Simulation summary

At the r2SCAN+rVV10 level, Hf$_{0.5}$Zr$_{0.5}$O$_{2}$:Al (Pca2₁, 6.25% cation-site substitution, 1.56% of O sites vacant for charge balance) (0% biaxially strained (001) film, disorder represented by a single Hf$_{15}$Zr$_{15}$Al$_{2}$O$_{63}$ SQS, concerted polarization flip, polar and spacer layers exchanging roles) shows an average displacement of the anions with respect to the cations of 0.450 angstrom and a path-averaged dynamical charge of the anion of -1.96 e.
According to HSE06, an adatom of Co on free-standing monolayer h-BN (remark: not checked against measurements) has a binding energy of the free neutral atom to the sheet (positive if bound) of -0.03 eV.
At the RPBE//r2SCAN+rVV10 level, the reaction O-H* + GaMe3 → O-GaMe2* + CH4 (first ligand exchange) on hydroxylated monoclinic ZrO2(-111), with 2.3 terminal OH, 2.3 bridging OH and 2.3 H2O per nm² (1.33 nm² cell) (remark: not checked against measurements; other bonds change too) shows an adsorption energy of the reactant before it reacts (negative values mean binding) of 0.27 eV.
According to RPBE, S substituting for Al at the coincidence interface of Al3Sc(111) with Si-terminated 3C-SiC(111) (one solute atom per 1.16 nm², matched at 4:13 surface cells, rotated by 13.9°, SiC strained by 4.1% and 4.1%) (remark: the same calculation in r2SCAN missed its lab check; an idealized interface, with no sites tried inside the SiC; the conductor would break within itself first; includes a transfer of charge that parted faces wouldn't have) has a change in ideal work of separation per segregant atom, Rice-Wang thermodynamic model, segregant on the SiC fracture surface (negative if embrittling) of -0.09 eV.
At the r2SCAN+rVV10 on rev-vdW-DF2 geometries level, an ordered monolayer of the silanetriol C12H12O3Si (O-H* + R-Si(OH)3 → O-Si(OH)2R* + H2O, R = biphenyl-4-yl) on hydroxyl-terminated α-Al$_{2}$O$_{3}$(0001) (bridging OH, 15.3 nm⁻²) (remark: not checked against measurements; the silanes aren't cross-linked; a small difference, which magnifies errors) shows an energy change per molecule added on taking the packing density from 3.41 to 5.11 per nm² (negative if energy is released) of 2.3 eV.
According to ωB97M-V/C-PCM//B3LYP-D4, the aqueous cleavage of the Si-Ge bond of Si(OSiH3)3-GeH3 (a cluster model of SiGe under its native oxide) by water (3 additional explicit water molecules, pure water, associative mechanism) (remark: this method missed its lab check; the change with temperature is unreliable; ωB97M-V's barriers for Ge and SiGe are far above those from measured etch rates) has a log10 of the Eyring rate constant per bond (s⁻¹) in pure water at 80 °C of -3.3 and a log10 of the Eyring rate constant per bond (s⁻¹) in pure water at 160 °C of -1.9.
According to LAK + Landauer transport, the CsCl-type NiAl(110) / 4 atomic planes of bcc W(110) / CsCl-type NiAl(110) junction (stacking sequence from the bottom, 4:6:4 surface-cell match, coherency strain at most 2.9%, relative azimuthal rotation of close-packed rows between neighbours 16° then 16°) (remark: the same calculation in r2SCAN missed its lab check on sharp joins of pure metals; an idealized interface) has an ASR (area-specific resistance) of 2.65 fΩ m², a ⟨R⟩, average electron reflection probability of 73.5 % and a specific Landauer conductance (per unit area) of 0.2769 ×10¹⁵ S/m².
According to transition-state theory on ωB97M-V//r2SCAN+rVV10, the reaction O-H* + Si2Cl6 → O-Si(SiCl3)Cl2* + HCl on SiOCH model surface of methylated a-SiO$_{2}$ (2.8 Si-CH$_{3}$/nm², 1.4 OH/nm²) (cell footprint 1.45 nm², gas pressure set to 10 Pa) (remark: r2SCAN+rVV10 missed its lab check on sticking probabilities; one patch of a glass that a learned potential made; the slab may have a lower form) has an activation energy of the reaction from the adsorbed state, from the local Arrhenius slope at 250 °C of 0.83 eV, a base-10 logarithm of the unimolecular rate constant from the adsorbed state in s⁻¹ at 250 °C of 3.0, a log10 of the reverse rate constant in s⁻¹ at 250 °C of 0.0 and a log10 of the reaction probability at 250 °C of -9.1.
According to r²SCAN, W on Ga's site with added H near the interface of amorphous SiO2 on amorphous InGaZnO4 (model 2) (4.0 Å into the amorphous InGaZnO4 from interface 1) (remark: one site in one model; includes a wider rearrangement of the stack; an unsure charge correction; not checked against measurements) has a dissociation energy for release of a free H atom, E$_{F}$ = E$_{VBM}$ of a-InGaZnO$_{4}$ of 3.90 eV, an E$_{bind}$ of H (isolated-atom reference, positive = stable against loss of the atom), E$_{F}$ at mid-gap of amorphous InGaZnO$_{4}$ of 3.15 eV and a H binding energy with E$_{F}$ at the conduction band edge of a-InGaZnO$_{4}$ (free-atom reference, positive = bound) of 2.39 eV.
At the scalar-relativistic r2SCAN level, a free pair of neutral rhodium and tellurium atoms (lowest of the calculated electronic states) shows an energy spacing of the two most stable electronic configurations identified at an interatomic distance of 0.35 Å of 0.34 eV, an energy spacing of the two most stable electronic configurations identified at an interatomic distance of 0.45 Å of 0.56 eV, an energy spacing of the two most stable electronic configurations identified at an interatomic distance of 0.5 Å of 0.24 eV, an energy spacing of the two most stable electronic configurations identified at an interatomic distance of 0.6 Å of 0.62 eV, an energy spacing of the two most stable electronic configurations identified at an interatomic distance of 0.7 Å of 0.27 eV and an energy spacing of the two most stable electronic configurations identified at an interatomic distance of 0.8 Å of 0.74 eV.
At the scalar-relativistic r2SCAN level, an isolated pair of neutral As and Ta atoms (lowest electronic state found, spin-unrestricted) shows a ⟨S²⟩ at 0.35 Å of 0.00, a ⟨S²⟩ at 0.4 Å of 0.00, a ⟨S²⟩ at 0.45 Å of 0.00, a ⟨S²⟩ at 0.5 Å of 0.00, a ⟨S²⟩ at 0.6 Å of 0.00 and a ⟨S²⟩ at 0.7 Å of 0.00.
According to r2SCAN on r2SCAN+rVV10 geometries, a C atom (bonded to 3 H and N; C-N 1.48 Å; one of 5 alike) of intact adsorbed HfCp(NMe2)3 on clean (100) surface of silicon with p(2×2) ordering of buckled dimers (surface concentration Γ = 0.85 nm⁻²) (remark: partly dissociated, with a bond stretched by over 18%) has a ground-state Bader charge of C of 0.32 e, a C Bader charge (core-hole state, incl. hole charge) of -0.79 e, an adsorbate's uptake of Bader electrons in response to core ionisation (overstates the charge transfer) of 0.17 and a difference between the highest and lowest initial-state C 1s shifts of like atoms of 0.36 eV.